{"formula": "B1 LuN", "case": "(001) facet, 14.1 Å film", "xc": "HSE06 hybrid DFT", "ionization energy [eV]": 3.81}
{"formula": "α-MgH2", "sg": "P42/mnm", "case": "(100) surface, 6.7 Å film", "xc": "HSE06 hybrid DFT", "ionization energy [eV]": 6.65}
{"formula": "zinc-blende SiGe", "sg": "F-43m", "case": "(110) surface, 9.8 Å film, hydrogen-capped", "xc": "optB88-vdW", "ionization energy [eV]": 4.65}
{"formula": "orthorhombic BaBr2", "sg": "No. 62", "case": "(001) facet, 4.9 Å film", "xc": "PBE0@PBE", "ionization energy [eV]": 8.63}